crystal; space group; functional; result
Ag3PdSr4; Pmm2, no. 25; r²SCAN; "nearest neighbours (Ag–Ag) 2.86 Å; nearest neighbours (Pd–Ag) 2.86 Å; nearest neighbours (Sr–Pd) 3.21 Å; nearest neighbours (Sr–Ag) 3.24 Å"
Ga4V5; I4/mmm, no. 139; r²SCAN; "nearest neighbours (V–V) 2.55 Å; nearest neighbours (V–Ga) 2.58 Å"
Pt3DyB; P4mm, no. 99; r²SCAN; "nearest neighbours (Pt–B) 2.05 Å; nearest neighbours (Dy–Pt) 2.86 Å"
GaCoEr; Pnma, no. 62; r²SCAN; "nearest neighbours (Co–Ga) 2.45 Å; nearest neighbours (Er–Co) 2.82 Å"
Tl3WO3F3; R3; r²SCAN; "nearest neighbours (W–O) 1.78 Å; nearest neighbours (W–F) 2.08 Å; nearest neighbours (Tl–F) 2.70 Å"
Sn2Ga2Au5; C2/m, no. 12; r²SCAN; "nearest neighbours (Au–Ga) 2.59 Å; nearest neighbours (Au–Sn) 2.81 Å"
In3PdNi2Y3; P-62m, no. 189; r²SCAN; "nearest neighbours (Pd–In) 2.76 Å; nearest neighbours (Ni–In) 2.79 Å; nearest neighbours (Y–Ni) 2.97 Å"
Sn4Pt3IrBa2; P-4m2, no. 115; r²SCAN; "nearest neighbours (Ir–Sn) 2.69 Å; nearest neighbours (Pt–Sn) 2.69 Å; nearest neighbours (Ba–Ir) 3.56 Å"
CrMn3O8; R-3m, no. 166; r2SCAN+U+rVV10; "nearest neighbours (Mn–O) 1.90 Å; nearest neighbours (Cr–O) 1.91 Å"
Ag2Y3Ge4; C2/m, no. 12; r²SCAN; "nearest neighbours (Ge–Ge) 2.48 Å; nearest neighbours (Ag–Ge) 2.49 Å; nearest neighbours (Y–Ge) 2.97 Å"
Bi3Ba; C2/m, no. 12; r2SCAN+rVV10; "nearest neighbours (Bi–Bi) 3.01 Å; nearest neighbours (Ba–Bi) 3.55 Å"
CaAgSe2O8; C2/m, no. 12; r²SCAN; "nearest neighbours (Se–O) 1.63 Å; nearest neighbours (Ag–O) 2.10 Å; nearest neighbours (Ca–O) 2.30 Å"